First-principles data

| Compound | Case | Functional | Remark | Baseline mean ICOHP per surviving N–Al back bond, prior to modification, surface N that goes on to bond 1 added H [eV] | Final-state average ICOHP of the unbroken back bonds to Al of surface N atoms having 1 added H neighbors [eV] |
|---|---|---|---|---|---|
| HF-modified AlN(0001) (8.0 HF adsorbed per nm², top Al initially 75% OH-capped and 25% H2O-capped) | simulation cell with a 1.00 nm² cross-section parallel to the surface | r²SCAN+rVV10 | a rebuilt layer, which a real surface needn't reach; from a provisional projection; the polar slab has an unscreened field; the starting surface has a lower form | -5.74 | -5.57 |